Calculated properties

r2SCAN+rVV10 shifted to the HSE06 gap run on C₉H₆O [P2₁2₁2₁] finished: real part of the refractive index for E ∥ a at 589 nm = 1.55, refractive index along the b axis at 589 nm = 1.87, refractive index n in the crystallographic c direction at λ = 589 nm = 2.53